Computed values

## Ga4NPAs2 [I-4], +1% biaxial strain in the (001) plane
PBEsol results
mean atomic volume: 18.8 Å^3/atom

## LiBSeTe [Pmm2, No. 25]
PBEsol results
mass per unit volume: 4.628 g/cm³
average nearest-neighbor distance: 2.252 Å
unit cell dimension a: 3.529 Å
lattice parameter b: 3.681 Å
unit-cell parameter c: 6.195 Å
average Se-site bond length (2 nearest neighbors): 2.135 Å

## NbAlO$_{4}$ [P2$_{1}$/c, No. 14], external pressure of 9 GPa
GW (G₀W₀@PBE) results
theoretical min. direct gap: 3.458 eV

## TaAlC$_{2}$ [P3m1, No. 156]
PET-OMat-S (machine-learned potential) results
Voigt–Reuss–Hill shear modulus: 35.35 GPa
Young's modulus (Voigt–Reuss–Hill average): 99.21 GPa
C11: 204.4 GPa
C12: 166.5 GPa
C13: 136.9 GPa
C33: 247.0 GPa

## SrO2 [I4/mmm]
rSCAN results
remark: doubtful
m$_{e}$*: 0.97 m_0

## Nb$_{2}$LaKO$_{6}$ [P4/mmm, No. 123]
r2SCAN results
remark: doubtful: it includes the strain energy of another functional's geometry
enthalpy of formation: -3.05 eV atom⁻¹

## LiCu$_{2}$Ni [P4/mmm, No. 123]
LDA results
remark: without LO-TO splitting
top zone-centre optical mode: 472 1/cm

## Hf2S3Se [P3m1]
PET-OMat-S+D3(BJ) (machine-learned potential) results
mean atomic volume: 22.2 Å^3/atom

## SnSi3 [Fmm2], +1.5% biaxial strain in the (010) plane
GFN1-xTB (tight binding) results
mean atomic volume: 25.8 Å^3/atom

## TiSiO$_{4}$ [P2, No. 3]
PBEsol results
mean atomic volume: 15.9 Å^3/atom

## ZrSrO$_{3}$ [Imma, No. 74]
PBEsol results
enthalpy of formation: -3.41 eV atom⁻¹
observed: ZrSrO3 (Pnma): formation enthalpy = -422.6 kcal/mol, or -3.665 eV/atom (298 K)

## ordered Hf$_{0.25}$Zr$_{0.25}$Ti$_{0.5}$O$_{2}$ [P2, No. 3]
r2SCAN results
remark: doubtful: it includes the strain energy of another functional's geometry
enthalpy of formation: -3.56 eV atom⁻¹